Computed values

CdBeS2 in Pna21, interstitial Cd by r2SCAN with HSE06 band edges → emission bandwidth at 300 K for hole capture by a center of charge +1 0.42 eV
hafnon (HfSiO4), substitutional neodymium impurity at the hafnium site (Nd_Hf) by r2SCAN with HSE06 band edges (remark: further charges may be stable) → emission linewidth at 300 K for electron capture by the 0 charge state 0.70 eV
SrSiO3 in Pm-3m, N on O's site by r2SCAN with HSE06 band edges → emission linewidth at 300 K for electron capture by the 0 charge state 0.78 eV
alpha-PbO2-type GeO2, vacant oxygen site (Va_O) by r2SCAN with HSE06 band edges (remark: further charges may be stable) → emission bandwidth at 300 K for hole capture by a center of charge 0 0.70 eV
Rb2AgNbS4 in Fddd, Ba on Rb's site by r2SCAN+rVV10 with HSE06 band edges (remark: further charges may be stable) → emission bandwidth at 300 K for hole capture by a center of charge 0 0.32 eV
Ge(SO3)2 in P21/c, interstitial Ge by r2SCAN with HSE06 band edges (remark: further charges may be stable) → emission bandwidth at 300 K for hole capture by a center of charge 0 0.72 eV
NbS3-I, substitutional phosphorus impurity at the sulfur site (P_S), Wyckoff position 2i (0.04, 0.13, 0.84) by r2SCAN+rVV10 with HSE06 band edges → emission bandwidth at 300 K for hole capture by a center of charge -1 0.25 eV
Sr2AlGeP in P21/m, antisite germanium on the phosphorus sublattice (Ge_P) by r2SCAN+rVV10 with HSE06 band edges → emission bandwidth at 300 K for hole capture by a center of charge -1 0.23 eV